Computed values

Boltzmann equation in PET-MAD, on a structure that the potential relaxed and DFT didn't run on LiSi6As3 (space group #9), temperature: 300, grain: 50 finished: mean lattice thermal conductivity at 300 K by the Boltzmann equation in a learned potential = 16.17 W/(m K), mean lattice thermal conductivity with one isotope of each element at 300 K by the Boltzmann equation in a learned potential = 16.31 W/(m K), mean width of the phonons, as a share of their frequency, at 300 K by the Boltzmann equation in a learned potential = 0.5 %, share of the lattice thermal conductivity that is tunnelling between modes at 300 K by the Boltzmann equation in a learned potential = 1 %, share of the heat-carrying phonons' scattering that is by four-phonon collisions at 300 K by the Boltzmann equation in a learned potential = 7 %, free path beyond which half of the heat is carried at 300 K by the Boltzmann equation in a learned potential = 238.8 nm